Crystal; System; Functional; Remark; IP (average of both sides) [eV]; Electron affinity χ (two-surface average) [eV]; Calculated electronic band gap (counting any surface states) [eV]
unsupported (010) nanosheet comprising 6 cationic layers of orthorhombic Pca21-ZrO2; polar c axis, coverage of 2 H2O per 27 Å² on each face; HSE06 on r2SCAN+rVV10 geometries; "not checked against measurements; sensitive to the arrangement of H; the k-mesh can miss a band edge"; 8.05; 2.42; 5.64